First-principles data

| compound | case | theory | remark | net GPC (Ir, 300 °C) [atoms/nm²] |
|---|---|---|---|---|
| IrCl(CO)₃/HCHO thermal ALD process for Ir on Ir(111) | doses: 10 Pa for 2 s then 100 Pa for 10 s, with 5 s purges | a mean-field microkinetic model on optB88-vdW//rev-vdW-DF2 (worse than guessing on published processes) | this model missed its lab check; the model has no sink for the precursor's carbon, so any that stays limits growth; unlimited, CVD-like growth from an endless supply of gas | 41 |